DFT results

crystal	case	theory	remark	result
V_O plus 2 N replacing 2 neighboring O, near the a-SiO₂/a-InGaZnO₄ heterointerface	within non-crystalline InGaZnO₄, 1.3 Å from interface no. 1	HISS	one site in one model; a metastable level in HSE06; the same calculation in HSE06 missed its lab check	transition level above valence band of amorphous InGaZnO4 (+1/0) 2.24 eV
V_O plus 2 N replacing 2 neighboring O, near the a-Al₂O₃/a-InGaZnO₄ heterointerface	within non-crystalline Al₂O₃, 0.4 Å from interface no. 2	HSE06	one site in one model; one charge is only metastable; the defect moves or rebonds away from this site; includes a wider rearrangement of the stack; an unsure charge correction; this method missed its lab check	transition level above valence band of amorphous InGaZnO4 (+2/+1) 2.99 eV; transition level above valence band of amorphous InGaZnO4 (+2/0) 2.83 eV
O vacancy with added H near the amorphous HfO₂/amorphous InGaZnO₄ interface	within non-crystalline HfO₂, 1.1 Å from interface no. 1	HISS	one site in one model; one charge is only metastable; the passivant doesn't stay bonded at the defect; a nearby site is lower; a lower state of another sort isn't counted; includes a wider rearrangement of the stack; the same calculation in HSE06 missed its lab check	transition level above valence band of amorphous InGaZnO4 (+3/+1) 4.05 eV